Calculated properties

PBEsol gives the (11-20) surface of K-Mg-Cd-Sn compound K4MgCdSn2 (No. 187) (7.8 Å thick layer) an E_surf of 0.36 J/m².
vdW-DF predicts that the (0001) surface of strontium manganese nitride (Sr3MnN3) (No. 176) (10.4 Å thick layer) (remark: doubtful: it includes the strain energy of another functional's geometry) has an E_surf of 0.72 J/m².
WC predicts that the (100) surface of strontium platinum silicide (Sr2Pt4Si3) (No. 119) (4.1 Å thick layer) (remark: doubtful: it includes the strain energy of another functional's geometry) has an E_surf of 1.30 J/m².
r2SCAN gives the (11-20) surface of molybdenum chromium ruthenium nitride (Mo2CrRuN4) (No. 156) (7.0 Å thick layer) an E_surf of 2.12 J/m².
PBEsol predicts that the (001) surface of Ta2NiGe (P21/m) (13.1 Å film) has an E_surf of 2.55 J/m².
r2SCAN+D4 predicts that the (11-20) surface of Sb4Te3 (No. 166) (10.8 Å thick layer) (remark: doubtful: it includes the strain energy of another functional's geometry) has an E_surf of 0.54 J/m².
MEAM (force field) predicts that the (0001) surface of hcp Ca (19.2 Å thick layer) has an E_surf of 0.35 J/m².
HSE06 gives the (010) surface of scandium zirconium nitride (ScZr5N6) (No. 12) (9.6 Å thick layer) (remark: doubtful: it includes the strain energy of another functional's geometry) an E_surf of 2.97 J/m².
r2SCAN+rVV10 predicts that the (110) surface of Rh-Pt-Ni-Al compound RhPt2Ni2Al5 (No. 123) (6.2 Å thick layer) has an E_surf of 1.79 J/m².
PBEsol predicts that the (10-11) surface of Ru-Ni-Cu compound RuNi2Cu2 (No. 166) (6.6 Å thick layer) has an E_surf of 2.46 J/m².
PBEsol+D3(BJ) gives the (10-11) surface of lithium calcium antimonide (Li4CaSb2) (No. 166) (7.9 Å thick layer) (remark: doubtful: it includes the strain energy of another functional's geometry) an E_surf of 0.90 J/m².
r2SCAN+SOC gives the (001) surface of WPt2 (Cmcm) (9.0 Å film) an E_surf of 2.15 J/m².
r2SCAN gives the (101) surface of vanadium sulfide (V5S4) (No. 87) (11.8 Å thick layer) an E_surf of 1.62 J/m².
OFR2 predicts that the (101) surface of Cr-Rh compound Cr8Rh (No. 139) (10.8 Å thick layer) (remark: doubtful: it includes the strain energy of another functional's geometry) has an E_surf of 3.28 J/m².
r2SCAN gives the (11-20) surface of NiAs-type TiS (11.2 Å thick layer) an E_surf of 1.26 J/m².
vdW-DF-C09 predicts that the (10-10) surface of Hf-Co-Au compound Hf3Co2Au3 (No. 189) (6.0 Å thick layer) (remark: doubtful: it includes the strain energy of another functional's geometry) has an E_surf of 2.90 J/m².
PBEsol gives the (100) surface of hafnium ruthenium silicide (HfRu2Si2) (No. 139) (4.0 Å thick layer) an E_surf of 2.45 J/m².
r2SCAN+rVV10 predicts that the (11-20) surface of La2Ni3Ge (P-6m2) (4.1 Å film) has an E_surf of 1.50 J/m².
r2SCAN gives the (10-10) surface of wurtzite InN (12.3 Å thick layer) an E_surf of 1.44 J/m².
LDA gives the (10-10) surface of Ca2H3Br (P-3m1) (10.0 Å film) (remark: doubtful: it includes the strain energy of another functional's geometry) an E_surf of 1.00 J/m².
r2SCAN+D4 gives the (100) surface of Au2SrSiSe4 (No. 23) (6.6 Å thick layer) an E_surf of 0.44 J/m².
rMS-RPBEl predicts that the (11-20) surface of BiKSSe (No. 160) (10.4 Å thick layer) (remark: doubtful: it includes the strain energy of another functional's geometry) has an E_surf of 0.30 J/m².
HSE06 predicts that the (110) surface of NbPt2 (I4/mmm) (11.9 Å film) (remark: doubtful: it includes the strain energy of another functional's geometry) has an E_surf of 1.89 J/m².
vdW-DF3-opt1 predicts that the (100) surface of RuSrPF (No. 129) (8.0 Å thick layer) (remark: doubtful: it includes the strain energy of another functional's geometry) has an E_surf of 1.44 J/m².